Computed values

Within rSCAN, Co2Ni3Cu (space group Cm) is found to have a calculated band-gap energy of 0.00 eV.
monoclinic SnGe2N4 (space group No. 11) was studied in LDA, where its highest phonon frequency at q = 0 for the cell used in the calculation equals 897.7 1/cm and its energy of mixing ΔE_mix (reference states: Sn3N4 and Ge3N4, both in space group P63/m) equals 35.85 meV atom⁻¹.
Within LDA, an isolated sheet of trigonal copper(I) iodide (CuI) (space group No. 156) (layer number N = 1) is found to have an electron affinity χ of 2.72 eV. In the lab, CuI (F-43m) shows an electron affinity of 3 eV.
A neutral nickel-site vacancy in δ-Al3Ni2 (30 atoms/cell) was studied in GGA-PBE, where its average outward relaxation of the first-neighbor shell around the defect equals -0.005 Å and its largest host-atom relaxation distance equals 0.080 Å.
Substitutional gallium on the silicon site in zinc-blende Si0.5Ge0.5 (doped with 6.25% gallium) was studied in GGA-PBEsol, where its lattice parameter a equals 5.565 Å, its ⟨dNN⟩ (dopant site, 4-fold coordination) equals 2.434 Å and its relative variation of the volume per atom equals 0.423 %.
monoclinic In2AlP3 (space group No. 9) was studied in r²SCAN, where its calculated band-gap energy equals 1.89 eV.
Within PBE+D3(BJ), an isolated sheet of monoclinic ordered Mg0.5Cd0.5Cl2 (space group No. 12) (layer number N = 1) is found to have a formation energy of -1.53 eV atom⁻¹.
Within PBE+D3, an orthorhombic Ge2N2O(010) slab (space group No. 36) (d_slab = 11.7 Å) (remark: doubtful: it includes the strain energy of another functional's geometry) is found to have a specific surface energy of 1.61 J/m².
A neutral monovacancy in face-centered cubic rhodium (27 atoms/cell) was studied in GGA-PBEsol, where its density of states within about 0.4 eV of the Fermi energy equals 1.428 states/eV per atom.
Within HSE, a monoclinic Ge2BiSbTe5(010) slab (space group No. 8) (d_slab = 12.3 Å) (remark: doubtful: the k-mesh, or the interpolation on it, may be too coarse) is found to have an electron affinity χ of 3.92 eV.
Within GGA-PBE, Hf substituting for Ti in a sheet of CdTiCl6 (1 in 4) is found to have an electron affinity χ of 5.64 eV.
Neutral antisite germanium on the silicon sublattice (site 5 of 5) in monoclinic Si5C3Ge2 (space group No. 8) (pure-element reservoirs, 30-atom supercell) was studied in GGA-PBE, where its energy of formation equals 0.59 eV.
trigonal Au2CuSn3 (space group No. 164) was studied in optB88-vdW, where its formation energy equals -0.04 eV atom⁻¹.
An isolated sheet of HfSn3Te4S4 was studied in HSE, where its calculated band-gap energy equals 0.00 eV.
A neutral iron-site vacancy in rhombohedral bismuth ferrite (30 atoms/cell) was studied in GGA-PBEsol, where its average outward relaxation of the first-neighbor shell around the defect equals 0.200 Å and its largest host-atom relaxation distance equals 0.246 Å.
tetragonal TiNbCN (space group No. 123) was studied in GGA-PBEsol, where its lattice parameter a equals 3.074 Å, its c-axis lattice parameter equals 4.326 Å, its ρ equals 6.773 g/cm^3, its mean nearest-neighbor separation equals 2.163 Å and its minimum interatomic distance equals 2.163 Å.
Neutral antisite germanium on the gallium sublattice (4-fold site) in α-Ga4GeO8 (26 atoms/cell) was studied in GGA-PBE, where its average outward relaxation of the first-neighbor shell around the defect equals -0.049 Å and its largest host-atom relaxation distance equals 0.069 Å.
A neutral hafnium-site vacancy (site 1 of 2) in monoclinic ordered Hf0.75Ti0.25C (space group No. 12) (32 atoms/cell) was studied in GGA-PBE, where its density of states within about 0.4 eV of the Fermi energy equals 0.275 states/eV per atom.
A neutral scandium-site vacancy (site 1 of 2) in monoclinic Y2Sc3N5 (space group No. 12) (pure-element reservoirs, 30-atom supercell) was studied in GGA-PBEsol, where its energy of formation equals 9.04 eV.
The (001) surface of scheelite-type YAsO4 (space group I41/a) (5.6 Å film) was studied in HSE06@PBE, where its ionisation energy equals 8.71 eV.
Within GGA-PBE, the (001) surface of AlTaO4 (space group C2/m) (12.3 Å film) (remark: doubtful: it includes the strain energy of another functional's geometry) is found to have a specific surface energy of 0.65 J/m².
The (11-20) surface of CoCuSi4 (space group R-3m) (5.8 Å film) was studied in GGA-PBEsol, where its density of states within about 0.2 eV of the Fermi energy equals 0.517 states/eV per atom.
Substitutional zinc on the indium site in Zr2InC MAX phase (space group No. 194) (doped with 25% zinc) was studied in RPBE, where its density of states within about 0.4 eV of the Fermi energy equals 0.452 states/eV per atom.
Within GGA-PBE, a neutral In vacancy (next to 6 In and 6 Ta) in ScTaInC (space group P-6m2) (32-atom cell) is found to have an average outward relaxation of the first-neighbor shell around the defect of -0.014 Å and a largest host-atom relaxation distance of 0.094 Å.